Calculated properties

According to optB88-vdW//rev-vdW-DF2, the elementary step SiH3CH3* → SiH2CH3* + H* on the Si termination of Mo3Si(110) at 11.1 nm⁻² C precoverage (surface cell area 1.35 nm²) (remark: not checked against measurements; the surface itself rearranges; the layer rearranges into a lower form than its reference; an adsorbed state may be short-lived; it may split as it lands; the layer has a lower arrangement that the search missed; may include a further rebuilding of the surface) has a reaction energy relative to isolated adsorbed species, without coadsorbate interactions of -0.73 eV. According to RPBE//r2SCAN+rVV10, the etch step *Co + *F → CoF(g) (the Co is an adatom, and takes F from the terrace) on Co(0001) with 1.2 F/nm² on the terrace (0.84 nm² surface cell) (remark: not checked against measurements; its electronic state is in doubt) has a reaction energy to the adsorbed product in its most stable configuration found of -0.64 eV. According to RPBE//rev-vdW-DF2, the reaction Rh(hfac)(CO)2* + O* → Rh(CO)2* + CF3C(O)2CHC(CF3)O* on Rh(100) (hfac: hexafluoroacetylacetonate) (remark: this method puts whole depositions too far uphill) has a reaction energy relative to isolated adsorbed species, without coadsorbate interactions of 0.52 eV. At the r2SCAN on r2SCAN+rVV10 geometries level, the reaction Ge-Ge + H2S → Ge-SH + H-Ge of one molecule with one Ge-Ge bond in amorphous GeSe (at one 2.59 Å bond picked for a low transition state, with the attacked Ge bonded to 3 Se and 1 Ge, and the leaving Ge to 2 Se and 2 Ge at angles of 95°, 100° and 168° to the bond) (remark: the same calculation in r2SCAN+rVV10 missed its lab check on reaction energies; a learned potential made the glass; other bonds change too) shows a net reaction energy E_rxn (reference: molecule in vacuum and empty glass matrix, negative values favorable) of 0.93 eV. At the optB88-vdW//rev-vdW-DF2 level, the reaction Hf(CH3O)(MeCp)2(NH)* → Hf(CH3OH)(MeCp)2N* on Hf/N-terminated HfN(100) (remark: this method puts whole depositions too far uphill) shows a reaction energy relative to isolated adsorbed species, without coadsorbate interactions of 1.86 eV. According to r2SCAN+rVV10, the etch step (*Si)2(*SiF)SiF → the surface without it + SiF2(g) (SiF2 leaving, with its neighbour's F; biaxially strained by +2%) on F-terminated Si(100)-(2×1) (one F per dimer atom) (1.23 nm² surface cell) (remark: this method missed its lab check on desorption; for the first to leave a perfect terrace) has a ΔE for the reaction giving separated products of 5.20 eV and an energy required to desorb the volatile reaction product of 0.44 eV. According to rev-vdW-DF2//r2SCAN+rVV10, the etch step (*Ge)GeBr3 + HCl(g) → *GeH + GeBr3Cl(g) (HCl breaking the last Ge-Ge back bond; once the site has reacted with 2 Br2) on Br-terminated Ge(100)-(2×1) (one Br per dimer atom) (1.28 nm² surface cell) (remark: not checked against measurements; includes the strain of a crowded layer; may include the relief of strain in an etched pit; other bonds change too) has a ΔE (separated reactants → separated products) of -1.69 eV, a final-state energy relative to the separated reactants (products still adsorbed) of -1.99 eV and an energy required to desorb the volatile reaction product of 0.30 eV. At the RPBE//rev-vdW-DF2 level, Ta(CH3O)5(NH2)(ads) → Ta(CH3O)5(NH)(ads) + H(ads) on ε-TaN(10-11) (N termination) (remark: this method puts whole depositions too far uphill) shows a reaction energy relative to isolated adsorbed species, without coadsorbate interactions of -1.78 eV.